DFT results

Calculations on a surface Ru atom (bonded to 9 Ru, and to C and Ru of the adsorbate; level with the adsorbate-free surface's top heavy atom) beside intact adsorbed (benzene)(1,3-cyclohexadiene)ruthenium on clean (0001) surface of ruthenium (coverage 0.99 per nm²) with RPBE ΔSCF on r2SCAN+rVV10 geometries (remark: its lab check passed, but had no case like this; partly dissociated, with a bond stretched by over 18%; at best metastable, as a reacted form is lower) yield a Ru 3d5/2 binding energy (referenced to the Fermi level, calibrated to one measured line) of 279.75 eV and a Ru 3d5/2 BE shift from the substrate signal of -0.25 eV.